{"compound": "Ca₃BiI₃", "space_group": "P2₁/m", "method": "an optimally tuned hybrid (PBE-based)", "tuned short-range exact-exchange mixing parameter [%]": 35.2, "Wannier function spread (tuning orbital) [Å²]": 6.18}